DFT results

Task: estimate the r2SCAN meta-GGA result for intermetallic ScTiFe2 (P4/mmm, #123).
Answer: permittivity at 633 nm (ε1) 0.45 and permittivity at 633 nm (ε2) 18